Within MACE-MPA-0 (machine-learned potential), Ba2SrTi3O9 in Amm2, orthorhombic (-2.25% uniaxial strain along [100], other dimensions held) is found to have an elastic strain energy of 5.995 meV/atom and a uniaxial tensile stress (negative in compression) of -6.755 GPa.

A nanosheet of Sb6STe8 (+2.4% biaxial strain in its plane) was studied in AM05, where its elastic strain energy equals 8.483 meV/atom and its mean normal membrane stress (tension positive) equals 1.703 N/m.

Within PBEsol, CsKGe2Br6 in Pm, monoclinic (-2% uniaxial strain along [100]) is found to have an elastic strain energy of 0.644 meV/atom and a uniaxial tensile stress (negative in compression) of -0.278 GPa.

WMoS2Se2 in Pm, monoclinic (+2% biaxial strain in the (001) plane) was studied in r2SCAN+D3(BJ) (remark: doubtful: it includes the strain energy of another functional's geometry), where its elastic strain energy equals 4.670 meV/atom.

Within MACE-MPA-0 (machine-learned potential), ZrTiSi2 in Pmn21, orthorhombic (+1% biaxial strain in the (001) plane) is found to have an elastic strain energy of 3.230 meV/atom and an average in-plane normal stress (+ tensile, − compressive) of 3.140 GPa.

SiGe5N8 in Cc (-2.4% biaxial strain in the (001) plane, other dimensions held) was studied in PBEsol, where its elastic strain energy equals 19.45 meV/atom and its average in-plane normal stress (+ tensile, − compressive) equals -11.16 GPa.

Within PBEsol, YInN2 in P21/m, monoclinic (+1.5% biaxial strain in the (010) plane) is found to have an elastic strain energy of 5.780 meV/atom and an average in-plane normal stress (+ tensile, − compressive) of 4.547 GPa.

Cd2Zn2S3Se in P3m1 (+3% biaxial strain in the (0001) plane) was studied in PET-OMAD-S (machine-learned potential), where its elastic strain energy equals 13.53 meV/atom and its average in-plane normal stress (+ tensile, − compressive) equals 3.077 GPa.